DFT results

According to SevenNet-0 (machine-learned potential), Pt3NiSi4 (space group Pm) has a lowest q = 0 optical phonon frequency ν_opt (minus sign if imaginary) of 35.26 cm-1.
At the MACE-MPA-0 (machine-learned potential) level, CaTi2SnO6 (space group Fm-3m, No. 225) shows a lowest q = 0 optical phonon frequency ν_opt (minus sign if imaginary) of -182.2 cm-1.
According to SevenNet-0 (machine-learned potential), Re2CoB2 (space group P4/mbm, No. 127) has a lowest q = 0 optical phonon frequency ν_opt (minus sign if imaginary) of 13.21 cm-1.
According to SevenNet-0 (machine-learned potential), TiWCoAl3 (space group Amm2, No. 38) (remark: doubtful: it relaxed to a cell whose proportions differ from the given one's by over 8%) has a lowest q = 0 optical phonon frequency ν_opt (minus sign if imaginary) of 91.52 cm-1.
According to GGA-PBEsol, GaAl2BSb4 (space group Pmm2, No. 25) has a lowest q = 0 optical phonon frequency ν_opt (minus sign if imaginary) of 45.98 cm-1.
According to GGA-PBE, InAlN2 (space group P3m1, No. 156) (+3% uniaxial strain along [0001], other dimensions held) has a lowest q = 0 optical phonon frequency ν_opt (minus sign if imaginary) of 143.9 cm-1.
At the SevenNet-l3i5 (machine-learned potential) level, ZnSiO3 (space group R32, No. 155) shows a lowest q = 0 optical phonon frequency ν_opt (minus sign if imaginary) of 70.89 cm-1.
At the GGA-PBE level, Hg5S3Se2 (space group R3m, No. 160) shows a lowest q = 0 optical phonon frequency ν_opt (minus sign if imaginary) of 17.40 cm-1.
At the MACE-MPA-0 (machine-learned potential) level, Sr3GeS (space group P3m1, No. 156) shows a lowest q = 0 optical phonon frequency ν_opt (minus sign if imaginary) of 39.00 cm-1.
According to GGA-PBEsol, Li2RbBiI6 (space group Fm-3m) has a lowest q = 0 optical phonon frequency ν_opt (minus sign if imaginary) of -146.7 cm-1.
At the MACE-MPA-0 (machine-learned potential) level, PbCdSe2 (space group I4/mcm) shows a lowest q = 0 optical phonon frequency ν_opt (minus sign if imaginary) of -49.57 cm-1.
At the MACE-MPA-0 (machine-learned potential) level, RuPt (space group P4/mmm) shows a lowest q = 0 optical phonon frequency ν_opt (minus sign if imaginary) of 143.0 cm-1.
According to DFT-LDA, 3R-MoSe2 (space group R3m) has a lowest q = 0 optical phonon frequency ν_opt (minus sign if imaginary) of 172.5 cm-1.
At the r²SCAN level, rock-salt CsF (space group Fm-3m) (+1% biaxial strain in the (001) plane) shows a lowest q = 0 optical phonon frequency ν_opt (minus sign if imaginary) of 115.2 cm-1.
At the DFT-LDA level, β-GaSe (space group P63/mmc) shows a lowest q = 0 optical phonon frequency ν_opt (minus sign if imaginary) of 19.40 cm-1.
At the r²SCAN level, cubic ReO3 (space group Pm-3m) shows a lowest q = 0 optical phonon frequency ν_opt (minus sign if imaginary) of 341.6 cm-1.
At the DFT-LDA level, Al4P3As (space group Amm2, No. 38) shows a lowest q = 0 optical phonon frequency ν_opt (minus sign if imaginary) of 82.71 cm-1.
According to r²SCAN, AgAu3 (space group Pm-3m, No. 221) (on the lattice of CuAu3) has a lowest q = 0 optical phonon frequency ν_opt (minus sign if imaginary) of 103.1 cm-1.
According to r²SCAN, δ-WN (space group P-6m2) has a lowest q = 0 optical phonon frequency ν_opt (minus sign if imaginary) of 473.2 cm-1.
At the PET-MAD-S 1.6 (machine-learned potential) level, InBPSb (space group P3m1, No. 156) shows a lowest q = 0 optical phonon frequency ν_opt (minus sign if imaginary) of 67.57 cm-1.
According to SevenNet-l3i5 (machine-learned potential), LaTi2BiO6 (space group Cm, No. 8) has a lowest q = 0 optical phonon frequency ν_opt (minus sign if imaginary) of -31.37 cm-1.
According to GGA-PBEsol, Nb2TiRe (space group P2/m, No. 10) (+2.4% biaxial strain in the (001) plane) has a lowest q = 0 optical phonon frequency ν_opt (minus sign if imaginary) of 138.7 cm-1.
According to PET-OMat-S (machine-learned potential), TiWO2 (space group P-6, No. 174) has a lowest q = 0 optical phonon frequency ν_opt (minus sign if imaginary) of -154.2 cm-1.
According to GGA-PBEsol, Li2SrSnS4 (space group I-42m, No. 121) has a lowest q = 0 optical phonon frequency ν_opt (minus sign if imaginary) of 96.19 cm-1, a one-third of the trace of the high-frequency dielectric tensor of 5.373, a zero-frequency electronic refractive index (directional average) of 2.318 and a linear birefringence (e-ray index minus o-ray index) of -0.042.